| crystal | symmetry | method | λ at the reflectance dip [nm] | reflectance at the dip [%] |
|---|---|---|---|---|
| Sr₂RhIrSi₂ | P-4m2 | r2SCAN+rVV10 | 410 | 28 |